Computed values

At the GGA-PBE level, a (001) slab of Na₃PS₄ (approximately 14 Å thick, indexed in the ordered unit cell, with O on the outermost S sites) shows an E_vac − E_VBM of 4.9 eV.

According to PET-OMat-S (machine-learned potential), the (11-20) surface of InGa2P3 (P3m1) (7.9 Å film) has a surface energy σ of 0.6 J/m².

According to GGA-PBEsol, the (010) surface of GaAlSe3 (Cm) (7.6 Å film) has a calculated lowest direct band-gap energy E_dir of 0.966 eV.

According to PBE+D3(BJ), Ga4AlAs5 (R3m) has a calculated widest gap in the density of states around EF of 0.816 eV and a calculated HOMO-LUMO gap of 0.816 eV. As measured, Al0.2Ga0.8As (alloy, F-43m) has a band gap of 1.76 eV (film, low temperature, -400 mV bias, photocurrent onset).

At the vdW-DF level, a freestanding sheet of 2H-VS₂ (2 layers thick) shows a calculated VBM–CBM gap of 0.0 eV.

At the optB86b-vdW level, the (010) Nb₂GeS surface (#44) (t_film = 6.9 Å) shows a density of states N(E) averaged over approximately EF ± 0.2 eV of 0.500 states/eV per atom.

According to GGA-PBEsol, the (110) surface of PbSn4Se5 (I4/mmm) (6.0 Å film) has an E_vac − E_VBM of 4.0 eV.

At the GGA-PBE level, As_Ge (next to 2 Ge and 8 Mo) in Mo₅Ge₃ (#140) (As doping level: 8.33%) shows a density of states N(E) averaged over approximately EF ± 0.4 eV of 0.710 states/eV per atom.